DFT results

[r2SCAN+rVV10] CsBiMgSe3 in P21/m: density = 4.95 g/cm³, energy above competing phases = 23 meV/atom, cohesive energy = 3.29 eV/atom
[DFT (r2SCAN)] Ag2BeSiSe4 in Pc: volume = 22 Å³/atom
[r2SCAN+rVV10] CrZrTe4 in P2/m (remark: the magnetic order is undecided): magnetic moment = 0.4 μB/atom
[r2SCAN+rVV10] BaCuSe2 in P4/nmm: density = 5.94 g/cm³, energy above competing phases = -28 meV/atom, cohesive energy = 4.26 eV/atom, states at Fermi level = 0.33 per eV per atom